Within r2SCAN molecular dynamics, the recoil ejection of TiO from the surface of initially bare TiN(100), then modified (N replaced by 2 O: 1.4 per nm²) (kick along the outward normal to the group TiO as a whole, which has 4 Ti-N and 1 Ti-O bonds to the surface and whose Ti lies 1.65 Å below the highest atom, 0.71 nm² cell at 0 K, one trajectory after a recoil of 7.51 eV) is found to have a force pulling the TiO back (at 12.66 fs) of 3.53 eV/Å, a force pulling the TiO back (at 23.31 fs) of 3.91 eV/Å, a force pulling the TiO back (at 39 fs) of 3.40 eV/Å, a force pulling the TiO back (at 58.65 fs) of 1.76 eV/Å, a force pulling the TiO back (at 86.72 fs) of 0.98 eV/Å and a force pulling the TiO back (at 123.21 fs) of 0.54 eV/Å.